DFT results

Q: What does the RPA on a reaction (on r²SCAN's orbitals) give for wurtzite-derived Zn₃WN₄ (reaction: release_N2)?
A: The energy to give off N2 by the RPA is 1.09 eV per molecule.